Calculated properties

Crystal, Symmetry, System, Method, Cell volume per atom [Å^3/atom]
V₂CoIrSi₂, P4̄m2, -, PET-MAD-S 1.6 (machine-learned potential), 14.4
Sr₂Rh₂Pd, Immm, -, PET-OMat-S (machine-learned potential), 23.3
HgSnSeTe, P63mc, at 1.5 GPa, r2SCAN+rVV10, 31.3
KC₂N₂I, C2/m, -1% uniaxial strain along [010], mBEEF, 25.8